DFT results

[PBEsol] Ti5C2N3 (space group C2/m), (100) slab, 17.5-Å-thick slab (remark: doubtful: it includes the strain energy of another functional's geometry): surface formation energy = 4.32 J/m²
[LDA] GaAlP2 (space group P3m1), (11-20) slab, 5.7-Å-thick slab: surface formation energy = 1.01 J/m²
[HSE06@PBE] Cd3BeS2Se2 (space group Cmm2), neutral Cd-on-Be antisite (Cd_{Be}), 32 atoms per supercell: calculated maximum bandgap in the neighbourhood of the Fermi energy = 2.064 eV, calculated energy of the lowest unoccupied state relative to the highest occupied state = 2.064 eV
[PBEsol] hcp palladium, (10-10) slab, 14.1-Å-thick slab: work function Φ = 5.34 eV [measured: Pd (Fm-3m): work function = 5 eV (polycrystal, preferred literature value)]
[MACE-MPA-0 (machine-learned potential)] stannite-type Cu2ZnGeTe4, Cu-site Cd (Cd_{Cu}), 1/8 substitution: energy of substitution = -0.31 eV
[SevenNet-0 (machine-learned potential)] Ni4AlAs3 (space group P-6m2), Al-site Hg (Hg_{Al}), 1/4 substitution: energy of substitution = 1.43 eV
[LDA] TiPtSi2 (space group Pmn2_1), (100) slab, 3.6-Å-thick slab (remark: doubtful: the gap is so narrow that the bands may be crossed or inverted): calculated bandgap energy = 0.02 eV
[HSE06@PBE] Sb4SeTe5 (space group C2/m), isolated sheet, 2L: calculated bandgap energy = 0.65 eV
[PBE] Nb2WCN2 (space group Amm2), (010) surface, 4.4 Å film: work function Φ = 4.10 eV
[LDA (VWN)] CsCl-type IrGa (space group Pm-3m), (110) surface, 6.5 Å film (remark: doubtful: it includes the strain energy of another functional's geometry): surface formation energy = 1.73 J/m²
[r2SCAN] PtS2 (space group Pa-3), (110) surface, 10.3 Å film: surface formation energy = 0.28 J/m²
[r2SCAN] Ga5AlP3As3 (space group Pm), neutral As interstitial, 24-atom cell: greatest distance moved by any host atom = 1.091 angstrom